- Zr3Te4S2 (P3m1, No. 156): r²SCAN+rVV10 orbital-resolved DOS at E_F for Zr 4d (eV⁻¹ per Zr atom) 0.23, orbital-resolved DOS at E_F for Te 5s (eV⁻¹ per Te atom) 0.003, orbital-resolved DOS at E_F for Te 5p (eV⁻¹ per Te atom) 0.074, orbital-resolved DOS at E_F for S 3p (eV⁻¹ per S atom) 0.013